Computed values

When a Ga atom (bonded to 4 O; 2.59 Å from the defect) at interstitial H (charge -1; as a hydroxyl; nearest metals Zn at 2.4 Å, Zn at 2.4 Å, Zn at 2.5 Å, Zn at 2.5 Å and Ga at 2.6 Å) in a-InGaZnO4 (low density, 4.75 g/cc) is calculated with HSE06 on r2SCAN geometries (remark: such values missed their lab check; a learned potential made the glass; it may ionize in a larger cell; metals trap two of the electrons, and in HSE06 such forms are almost never as stable as charge +1; the sign means little, as η is near 1), the ⁷¹Ga QCC (C_Q) is -10.2 MHz.